Simulation summary

formula, symmetry, functional, E_f [eV atom⁻¹]
barium lanthanum platinum silicide (BaLa4PtSi4), #63, r²SCAN, -0.81
Fe2IrPt, P4/mmm, PBE, -0.18